First-principles data

We ran DFT (r2SCAN) on trigonal Nb₂Mo₄PdHg₅C₄ in P3̄m1 and found that its net magnetic moment is 0.00 μB/atom. When monoclinic silver zinc gallium sulfide (AgZnGaS₃) in Cm is calculated with r2SCAN+rVV10, the net magnetic moment is 0.00 μB/atom. When rhombohedral La₇MgMn₄Fe₃O₂₄ in R3 is calculated with r2SCAN+U, the net magnetic moment is 0.69 μB/atom. When tetragonal strontium calcium ruthenium silicide (SrCa₂Ru₄Si₄) in I4mm is calculated with DFT (r2SCAN), the net magnetic moment is 0.00 μB/atom. When tetragonal intermetallic Rh₂TiGa in P4/mmm is calculated with DFT (PBEsol), the net magnetic moment is 0.00 μB/atom. When orthorhombic yttrium gallium carbide (Y₃GaC) in Pnma is calculated with DFT (r2SCAN), the net magnetic moment is 0.00 μB/atom. When monoclinic potassium hafnium tantalum nitride (K₃Hf₄Ta₂N₉) in C2/m is calculated with DFT (r2SCAN), the net magnetic moment is 0.00 μB/atom. When trigonal hafnium platinum nitride (Hf₂Pt₂N) in P3̄m1 is calculated with DFT (r2SCAN), the net magnetic moment is 0.00 μB/atom. We ran OFR2 on rhombohedral intermetallic Ni₈Zn₃Ga₃Sn₁₀ in R3m and found that its net magnetic moment is 0.00 μB/atom. When monoclinic La₅N₄H in C2/m is calculated with DFT (r2SCAN), the net magnetic moment is 0.00 μB/atom. We ran DFT (r2SCAN) on hexagonal magnesium nickel phosphide (Mg₂Ni₁₂P₇) in P6̄ and found that its net magnetic moment is 0.00 μB/atom. We ran DFT (r2SCAN) on rhombohedral intermetallic AgAl₄ in R3̄m and found that its net magnetic moment is 0.00 μB/atom. We ran DFT (r2SCAN) on TlCu2Te2 in P-3m1 and found that its net magnetic moment is 0.00 μB/atom. We ran hybrid DFT (HSE06) on orthorhombic magnesium zinc telluride (Mg₃ZnTe₄) in Pmn2₁ and found that its net magnetic moment is 0.00 μB/atom. We ran r2SCAN+rVV10 on LiRa2PO2N2 in Cmc21 and found that its net magnetic moment is 0.00 μB/atom. When orthorhombic Hf₃SiN in Cmcm is calculated with DFT (r2SCAN), the net magnetic moment is 0.00 μB/atom. When orthorhombic CuScHfGe₂Se₆ in Pmn2₁ is calculated with r2SCAN+D4, the net magnetic moment is 0.00 μB/atom. We ran DFT (r2SCAN) on tetragonal intermetallic UCoGa₅ in P4/mmm and found that its net magnetic moment is 0.00 μB/atom. We ran DFT (PBEsol) on Lu2O2Te in Pmmn and found that its net magnetic moment is 0.00 μB/atom. We ran r2SCAN+rVV10 on tetragonal intermetallic Nb₅CuSn₄ in P4/mmm and found that its net magnetic moment is 0.00 μB/atom. When tetragonal actinium palladium silicide (AcPd₅Si) in P4/mmm is calculated with DFT (r2SCAN), the net magnetic moment is 0.00 μB/atom. When orthorhombic germanium diarsenide in Pnnm is calculated with DFT (r2SCAN), the net magnetic moment is 0.00 μB/atom. We ran hybrid DFT (HSE06) on monoclinic iridium tantalum oxide (IrTaO₄) in C2/c and found that its net magnetic moment is 0.00 μB/atom. When triclinic manganese tin oxide (MnSn₂O₅) in P1̄ is calculated with hybrid DFT (HSE06), the net magnetic moment is 0.00 μB/atom. We ran r2SCAN+rVV10 on NaLiAl3SbTe4 in Pm and found that its net magnetic moment is 0.00 μB/atom. We ran r2SCANh on Ca5Ge2Te2 in Cmce and found that its net magnetic moment is 0.00 μB/atom. We ran r2SCAN+rVV10 on cubic TlCu₂PSe₃ in P2₁3 and found that its net magnetic moment is 0.00 μB/atom. When Ga2AlTaSb2O12 in P2/c is calculated with DFT (r2SCAN), the net magnetic moment is 0.00 μB/atom. When rhombohedral sodium indium iodide (NaInI₃) in R3̄ is calculated with r2SCAN+rVV10, the net magnetic moment is 0.00 μB/atom. We ran DFT (r2SCAN) on tetragonal yttrium nickel phosphide (YNi₄P₄) in P4/mmm and found that its net magnetic moment is 0.00 μB/atom. When tetragonal strontium iridium aluminum silicide (SrIr₄Al₂Si₂) in P4/mmm is calculated with DFT (PBEsol), the net magnetic moment is 0.00 μB/atom. When orthorhombic BaNdCdPSe₂ in Cmcm is calculated with DFT (r2SCAN) (remark: 4f moments left out), the net magnetic moment is 0.00 μB/atom.